First-principles data

formula; space group; case; theory; remark; ²⁹Si a_iso [MHz]; silicon-29 dipolar hyperfine coupling constant (A∥ − A_iso)/2 [MHz]
zinc-blende SiGe; F-43m; C on Si's site next to a vacancy of Si, an ordered alloy, charge -1, spin 1/2, about Cs symmetry, nucleus: Si with 4 Ge at 2.40 to 2.41 Å, 2.41 Å from the atom with the most spin, mean of 2 alike; PBEsol on HSE06 geometries; "the ground state is unsure; may be spin-contaminated; the isotropic part lacks core polarization"; -18.4; -5.22